{"compound": "monoclinic Mg6P2SbAs", "space_group": "C2/m", "method": "PET-OMAD-S (machine-learned potential)", "remark": "doubtful: the cell and its end members may not have kept one structure", "E_mix (ref. Mg3PAs and Mg3PSb, both Cmme) [meV atom⁻¹]": 3.237}